Computed values

When a B atom (in BCl2; bonded to 2 Cl, and to Si of the surface) of the adsorbed product of the step Si-H* + BCl3 → Si-BCl2* + HCl on (2×1)-reconstructed Si(100) surface with each dimer atom capped by one H (surface coverage 0.85 nm⁻²) is calculated with r²SCAN on r²SCAN+rVV10 geometries (remark: the product may have lower forms; less sure, as electrons probably drifted into a level that the hole pulls down), the Bader charge of B (with the core hole, counting its charge) is -0.17 e and the adsorbate's gain of Bader electrons with the core hole (which overstates the charge transfer) is 0.74. We ran r²SCAN (VASP) on substitutional B on the Si site at the (3,1) single Shockley stacking fault on the (0001) plane in silicon carbide (SiC) in P6₃mc, no. 186 (4H polytype, Zhdanov stacking sequence running towards the silicon face, in the -1 charge state) and found that its Bader charge of B (on the site nearest the fault plane) is 1.8 e, its shortest B-C distance (on the site nearest the fault plane) is 1.764 Å, its displacement of B off its site (on the site nearest the fault plane) is 0.00 Å, its Bader charge of B (far from the fault) is 1.8 e, its shortest B-C distance (far from the fault) is 1.765 Å and its displacement of B off its site (far from the fault) is 0.00 Å.